Simulation summary

Formula  Symmetry  Case  Functional  Remark  Result
HfFeGe(0 0 1) surface  P4/nmm  6.2 Å thick layer  DFT-LDA  -  calculated smallest direct gap 0.326 eV
NaCuZrTe3  Pnma  -  r2SCAN meta-GGA  -  calculated smallest direct gap 0.255 eV
BeZnS2(11-20) surface  Cm  3.6 Å thick layer  HSEsol  -  calculated smallest direct gap 4.835 eV
BaScAuS3  Cmcm  -  HISS  -  calculated smallest direct gap 2.481 eV; hole mass (harmonic mean over directions) 0.653 m_e
WSi3C4  Cm  (010) surface, 6.2 Å film  HSE06 hybrid DFT  -  calculated smallest direct gap 0.276 eV
hexagonal La2O2S(11-20) surface  P-3m1  6.0 Å thick layer  HSE06@PBE  -  calculated smallest direct gap 3.478 eV
BaAg2SiSe2Te2  C2  (100) surface, 14.7 Å film  HISS  doubtful: the cells may differ in a second way, such as a distortion that only some of them made, so their differences needn't come from the stated change  calculated smallest direct gap 2.180 eV
Hg3S2Se  Cc  (010) surface, 12.7 Å film  HSE06 hybrid DFT  -  calculated smallest direct gap 1.111 eV